| Formula | Space group | System | Theory | Computed E_g [eV] |
|---|---|---|---|---|
| TlInCl6 | C2, No. 5 | (001)-plane biaxial strain: -3.6% | HSE06+D3 | 3.89 |
| Rb2LiAuH6 | I4/mmm, No. 139 | uniaxial [100] strain of +0.5% | DFT-PBEsol | 2.24 |
| Cu3CS4 | I-42m | +1% uniaxial strain along [001] | r2SCAN+D3(BJ)-ATM | 0.00 |
| BiAsS3 | R3m, No. 160 | - | r2SCAN+D3(BJ) | 0.97 |